Task: estimate the r2SCAN result for bcc W(110) with a thin SiOCH capping layer made by melt-quenching (layer atom density 51 per nm², sample mean (N = 2), simulation cell area 114 Å²) (remark: a learned potential made the layer).
Answer: mean W-C bond length between added atoms and substrate 2.28 Å, mean W-H bond length between added atoms and substrate 1.96 Å, mean W-O bond length between added atoms and substrate 2.07 Å and mean W-Si bond length between added atoms and substrate 2.75 Å